Calculated properties

Q: What does r2SCAN+rVV10 give for the reaction MoO2Cl2 → MoO2Cl* + Cl* at a full inhibitor layer of aniline (bound by aniline → C6H6N* + ½ H2; 3.7 per nm²), less one molecule per cell, on bare copper(110) (1.08 nm² surface unit cell) (remark: not checked against measurements)?
A: The E(adsorbed products) − E(separated reactants) is -3.11 eV.

Task: estimate the RPBE//r2SCAN+rVV10 result for the reaction O-H* + Ru(C6H6)(chd) → O-Ru(C6H6)(chd·H)* (Ru(C6H6)(chd) = (benzene)(1,3-cyclohexadiene)ruthenium) on TiN(111) surface with a full O monolayer at bulk-continuation N sites, one in three O present as O-H (0.93 nm² surface unit cell) (remark: not checked against measurements).
Answer: E(adsorbed products) − E(separated reactants), with the surface annealed 1.40 eV

Q: What does r2SCAN+rVV10 give for the reaction Si-H* + MoOCl4 → Si-Cl* + MoHOCl3 on Si(110) surface with each topmost Si atom capped by one hydrogen atom (1.25 nm² surface unit cell) (remark: not checked against measurements)?
A: The reaction energy between isolated reactants and isolated products is -0.20 eV.

Task: estimate the ωB97M-V//r2SCAN+rVV10 result for the reaction O-H* + Ru(EtCp)2 → O-Ru(EtCp)* + EtCpH (Ru(EtCp)2 = bis(ethylcyclopentadienyl)ruthenium) on hydroxylated monoclinic HfO2(-111) slab with a terminal OH density of 2.3 nm⁻² and a bridging OH density of 2.3 nm⁻² (1.31 nm² surface unit cell) (remark: not checked against measurements).
Answer: E(adsorbed products) − E(separated reactants) 0.59 eV, reaction energy between isolated reactants and isolated products 2.15 eV, overall reaction energy, separated reactants to separated products (annealed surface) 1.81 eV and energy required to desorb the gaseous product 1.56 eV

Q: What does rev-vdW-DF2//r2SCAN+rVV10 give for the reaction Ru(tmm)(CO)3 → Ru(tmm)(CO)2* + CO (Ru(tmm)(CO)3 = tricarbonyl(trimethylenemethane)ruthenium) at a full inhibitor layer of phenol (bound by phenol + OH* → C6H5O* + H2O; 4.1 per nm²), less one molecule per cell, on amorphous SiO2 surface bearing 4.1 OH groups per nm² (1.45 nm² surface unit cell) (remark: not checked against measurements; a product has no bond to the surface, and might desorb; one patch of a glass that a learned potential made; the slab has a lower form)?
A: The E(adsorbed products) − E(separated reactants) is 1.78 eV and the reaction energy between isolated reactants and isolated products is 2.05 eV.

Q: What does r2SCAN+rVV10 give for the reaction Ru(acac)2(CO)2 → Ru(acac)2(CO)* + CO (Ru(acac)2(CO)2 = bis(acetylacetonato)dicarbonylruthenium) on a-Si3N4 with 4.3 NH2/nm² and 4.3 NH/nm² (2.33 nm² surface unit cell) (remark: not checked against measurements; its edge-sharing tetrahedra may be unusually reactive; one patch of a glass that a learned potential made; the slab has a lower form)?
A: The E(adsorbed products) − E(separated reactants) is -0.17 eV, the reaction energy between isolated reactants and isolated products is 0.08 eV and the energy required to desorb the gaseous product is 0.26 eV.

Q: What does rev-vdW-DF2//r2SCAN+rVV10 give for the reaction C6H5S* + H2 → PhSH + H* at a full inhibitor layer of benzenethiol (bound by PhSH → C6H5S* + ½ H2; 2.0 per nm²) on bare Mo(110) (1.54 nm² cell) (remark: r2SCAN+rVV10 missed its lab check on layers' densities and losses)?
A: The reaction energy between isolated reactants and isolated products is 3.74 eV.

Q: What does rev-vdW-DF2//r2SCAN+rVV10 give for the reaction O-H* + Ru(acac)3 → O-Ru(acac)2* + Hacac (Ru(acac)3 = tris(acetylacetonato)ruthenium) on hydroxylated m-ZrO2(-111) with 4.5 × 10¹⁴ bridging OH/cm² (1.33 nm² surface unit cell) (remark: not checked against measurements)?
A: The E(adsorbed products) − E(separated reactants) is -1.08 eV, the reaction energy between isolated reactants and isolated products is 0.52 eV, the overall reaction energy, separated reactants to separated products (annealed surface) is -0.73 eV and the energy required to desorb the gaseous product is 1.60 eV.

Task: estimate the RPBE//r2SCAN+rVV10 result for the reaction C6H9* + H2 → hexyne + H* at a full inhibitor layer of 3-hexyne (bound by hexyne → C6H9* + H*; 2.6 per nm²) on bare C54-TiSi2(001) (1.57 nm² cell) (remark: r2SCAN+rVV10 missed its lab check on layers' densities and losses; other bonds change too; the slab has a lower form).
Answer: E(adsorbed products) − E(separated reactants) -0.17 eV, reaction energy between isolated reactants and isolated products -0.06 eV and energy required to desorb the gaseous product 0.12 eV

Q: What does rev-vdW-DF2//r2SCAN+rVV10 give for the reaction Hf(NMe2)4 → Hf(NMe2)3* + NMe2* (Hf(NMe2)4 = tetrakis(dimethylamido)hafnium) at a full inhibitor layer of phenylphosphonic acid (bound by PhPO3H2 → PC6H6O3* + ½ H2; 2.0 per nm²) on bare tungsten(110) (1.48 nm² surface unit cell) (remark: not checked against measurements; other bonds change too)?
A: The E(adsorbed products) − E(separated reactants) is -0.26 eV.

Task: estimate the optB88-vdW//r2SCAN+rVV10 result for the reaction Ru(EtCp)(dmpd) → RuC14H20* (in which its Ru-C bond parts; Ru(EtCp)(dmpd) = (2,4-dimethylpentadienyl)(ethylcyclopentadienyl)ruthenium) on amorphous MoO3 with 4.1 OH/nm² (model of the native oxide on Mo) (1.46 nm² surface unit cell) (remark: not checked against measurements; one patch of a glass that a learned potential made; the path was followed in a higher electronic state).
Answer: E(adsorbed products) − E(separated reactants) -1.90 eV

Task: estimate the r2SCAN+rVV10 result for the reaction AlMe3 → C3H8Al* + H* (by C-H scission; AlMe3 = trimethylaluminium) on disordered RuO2 on Ru(0001) with an OH density of 3.8 nm⁻² (ruthenium native-oxide model) (1.57 nm² surface unit cell) (remark: not checked against measurements; a structure isn't fully relaxed; one patch of a glass that a learned potential made; other bonds change too; the reference surface relaxed to a lower form).
Answer: E(adsorbed products) − E(separated reactants) -1.82 eV

Q: What does r2SCAN+rVV10 give for the reaction N-H* + Mo(PhEt)2 → N-Mo(PhEt)(PhEt·H)* (Mo(PhEt)2 = bis(ethylbenzene)molybdenum) on amorphous Si2N2O (1.7 NH2/nm², 3.4 OH/nm², 3.4 NH/nm²) (1.18 nm² surface unit cell) (remark: not checked against measurements; its edge-sharing tetrahedra may be unusually reactive; one patch of a glass that a learned potential made; the slab has a lower form)?
A: The E(adsorbed products) − E(separated reactants) is 0.76 eV.

Q: What does r2SCAN+rVV10 give for the reaction MoO2Cl2 → MoO2Cl* + Cl* at a full inhibitor layer of (dimethylamino)trimethylsilane (bound by SiMe3(NMe2) → SiC5H14N* + ½ H2; 2.0 per nm²) on bare tetragonal W2N(001), of the β-Mo2N type (1.46 nm² cell) (remark: not checked against measurements; its electronic state is in doubt; the slab has a lower form)?
A: The E(adsorbed products) − E(separated reactants) is -6.10 eV.

Q: What does RPBE//r2SCAN+rVV10 give for the reaction Ru(dmbd)(CO)3 → Ru(dmbd)(CO)2* + CO* (Ru(dmbd)(CO)3 = tricarbonyl(2,3-dimethylbutadiene)ruthenium) on clean (100) surface of TiC (1.21 nm² surface unit cell) (remark: not checked against measurements)?
A: The E(adsorbed products) − E(separated reactants) is 0.26 eV.

Q: What does HSE06-D3(BJ)//r2SCAN+rVV10 give for the reaction Ge-H* + RuO4 → Ge-(RuO4·H)* on Si0.5Ge0.5(100)-(2×1):H (1 H per dimer atom) (1.22 nm² surface unit cell) (remark: not checked against measurements; one random arrangement of the alloy)?
A: The E(adsorbed products) − E(separated reactants), with the surface annealed is -3.25 eV.

Q: What does HSE06-D3(BJ)//r2SCAN+rVV10 give for the reaction Ru(tmm)(CO)3 → Ru(tmm)(CO)2* + CO (Ru(tmm)(CO)3 = tricarbonyl(trimethylenemethane)ruthenium) at a full inhibitor layer of (dimethylamino)trimethylsilane (bound by SiMe3(NMe2) + H* → SiC3H9* + C2H7N; 2.8 per nm²), less one molecule per cell, on hydroxylated wz-ZnO(0001) slab with a bridging OH surface density of 5.6 nm⁻² (1.44 nm² surface unit cell) (remark: not checked against measurements; the polar slab has an unscreened field)?
A: The E(adsorbed products) − E(separated reactants) is 0.53 eV and the reaction energy between isolated reactants and isolated products is 0.38 eV.

Task: estimate the optB88-vdW//r2SCAN+rVV10 result for the reaction MoCl5 → MoCl4* + Cl* on Ru(0001), with a quarter layer of O in hcp hollows (2×2) (1.01 nm² cell) (remark: not checked against measurements).
Answer: E(adsorbed products) − E(separated reactants), with the surface annealed -3.94 eV

Q: What does rev-vdW-DF2//r2SCAN+rVV10 give for the reaction Ru(PhEt)* + H2 → Ru(H2)* + PhEt on amorphous WO3 with 4.1 OH per nm² (a model of tungsten's native oxide), carrying the product of Ru(PhEt)(Et-chd) → Ru(PhEt)* + Et-chd (1.46 nm² surface unit cell) (remark: not checked against measurements; its electronic state is in doubt; one patch of a glass that a learned potential made; the precursor's own reaction is doubtful)?
A: The reaction energy between isolated reactants and isolated products is 2.17 eV.

Q: What does optB88-vdW//r2SCAN+rVV10 give for the reaction O-[C3H9Si]* + HfCl4 → O-HfCl3* + [C3H9Si]Cl at a full inhibitor layer of (dimethylamino)trimethylsilane (bound by SiMe3(NMe2) + H* → SiC3H9* + C2H7N; 2.8 per nm²) on model of the native oxide film on cobalt, wurtzite CoO(0001) with bridging OH at a surface density of 5.7 nm⁻² (1.40 nm² surface unit cell) (remark: not checked against measurements; other bonds change too; this method nearly closes the oxide's gap)?
A: The reaction energy between isolated reactants and isolated products is -1.29 eV.

Task: estimate the optB88-vdW//r2SCAN+rVV10 result for the reaction MoO2Cl2 → MoO2Cl* + Cl* at a full inhibitor layer of aniline (bound by aniline + OH* → C6H6N* + H2O; 3.3 per nm²) on hydroxylated (0001) surface of hexagonal La2O3 with 10.0 OH groups per nm² (1.20 nm² surface unit cell) (remark: not checked against measurements; other bonds change too; the slab has a lower form; the surface has many forms, and lower ones may exist).
Answer: E(adsorbed products) − E(separated reactants) -1.40 eV

Q: What does HSE06-D3(BJ)//r2SCAN+rVV10 give for the reaction Ru(PhEt)(Et-chd) → Ru(PhEt)* + Et-chd (Ru(PhEt)(Et-chd) = (1-ethyl-1,4-cyclohexadiene)(ethylbenzene)ruthenium) on Al2O3 (amorphous, 7.2 surface F per nm²) (1.11 nm² surface unit cell) (remark: not checked against measurements; one patch of a glass that a learned potential made; the slab has a lower form)?
A: The E(adsorbed products) − E(separated reactants) is 0.31 eV, the reaction energy between isolated reactants and isolated products is 0.87 eV and the energy required to desorb the gaseous product is 0.56 eV.